{"formula": "Zr2TaC2", "sg": "C2/c", "xc": "r²SCAN", "remark": "with spin-orbit coupling", "formation energy with respect to competing phases [meV atom⁻¹]": 53}
{"formula": "RuTiCa2O6", "sg": "P2_1/c", "xc": "r²SCAN", "formation energy with respect to competing phases [meV atom⁻¹]": 0, "DOS at EF [per eV per atom]": 0.15}
{"formula": "Nb16PbSr7O32", "sg": "Cm", "xc": "r2SCANh", "remark": "with spin-orbit coupling", "formation energy with respect to competing phases [meV atom⁻¹]": 32}
{"formula": "Pt4La4Sr", "sg": "I4/m", "xc": "r²SCAN", "remark": "with spin-orbit coupling", "formation energy with respect to competing phases [meV atom⁻¹]": 41}
{"formula": "HgAgSe", "sg": "C2/m", "xc": "r2SCAN+rVV10", "remark": "with spin-orbit coupling", "formation energy with respect to competing phases [meV atom⁻¹]": 41}
{"formula": "SnCdCuAgSe4", "sg": "I-4", "xc": "r²SCAN", "formation energy with respect to competing phases [meV atom⁻¹]": -2, "cohesive energy [eV/atom]": 3.09}
{"formula": "chalcopyrite ZnSiSb2", "xc": "r2SCAN+rVV10", "remark": "with spin-orbit coupling", "formation energy with respect to competing phases [meV atom⁻¹]": 41}
{"formula": "Al2SrTe2Se2", "sg": "Cccm", "xc": "r2SCAN+rVV10", "formation energy with respect to competing phases [meV atom⁻¹]": 20, "cohesive energy [eV/atom]": 4.05}